3C polytype of SiC (F-43m) in which magnesium substitutes for 1.56% of the carbon atoms (7.6×10²⁰ dopants per cm³), neutral impurities periodically arranged on sites of 3m symmetry, undoped crystal's r2SCAN cell dimensions, no spin-orbit interaction | HSE06 on r2SCAN geometries (remark: not checked against measurements; another form is close in energy, and other methods may prefer it) | calculated centroid of the lowest in-gap impurity band above the VBM 1.34 eV | calculated bottom of the lowest impurity band in the gap, above the valence band edge 1.22 eV | calculated upper edge of the lowest impurity band in the forbidden gap relative to the valence-band top 1.69 eV | filling of the lowest impurity band in the gap 100 % | Mg character of the lowest in-gap impurity band 4 % | weight on atoms neighboring Mg of the lowest impurity band in the band gap 42 %
a single W adatom on Al(111) with Si in a quarter of its top layer | RPBE (remark: the same calculation in r2SCAN+rVV10 missed its lab check on metal adatoms; the adatom is metastable, as it's lower once it enters or rearranges the surface; the added element's arrangement is assumed) | adatom adsorption energy, E_ads = E(slab+atom) − E(slab) − E(atom) -5.066 eV
slab of Si(110) whose top-layer atoms are each capped with one H, etch step (*Si)(*SiH)2SiH + Br2(g) → (*Si)(*SiH)2SiBr + HBr(g) (Br2 replacing H), lateral cell size: 1.25 nm² | HSE06-D3(BJ)//r2SCAN+rVV10 (remark: not checked against measurements) | binding energy of the reactant to the surface (negative if bound) -0.33 eV | ΔE (separated reactants → separated products) -2.00 eV
α-Al2O3 [No. 167], defect pair of gallium substituting for aluminum and carbon substituting for oxygen, charge +3, spin 1/2, about C1 symmetry, nucleus: O with 3 Al at 1.82 to 1.96 Å and 1 Ga at 1.91 Å, 2.69 Å from the atom with the most spin | PBEsol on HSE06 geometries | ¹⁷O A_iso -10.6 MHz | A_dip(¹⁷O) (A∥ = A_iso + 2A_dip) -7.03 MHz | ¹⁷O quadrupole coupling constant 2.53 MHz | spin-up minus spin-down electron count in the atom's Voronoi cell 0.041 electrons